| Formula | System | Functional | Remark | Ir 4f7/2 BE (vs. E_F, one-point calibration to experiment) [eV] | E_B(Ir 4f7/2) − E_B(substrate Ir 4f7/2) [eV] | Initial-state contribution to the Ir 4f7/2 core-level shift relative to the substrate peak [eV] | Core-hole screening contribution to the Ir 4f7/2 BE shift relative to the substrate signal [eV] |
|---|---|---|---|---|---|---|---|
| bare Ir(111) slab | surface Ir atom (bonded to 9 Ir, and to Cl and Mo of the adsorbate; 0.1 Å above the adsorbate-free surface's top heavy atom) beside reacted MoOCl4 (split into Cl3MoO (on Ir) and Cl (on Ir)), at a coverage of 0.98/nm² | r2SCAN ΔSCF on r2SCAN+rVV10 geometries | its lab check passed, but had no case like this; other products may be lower | 60.55 | -0.26 | -0.27 | 0.01 |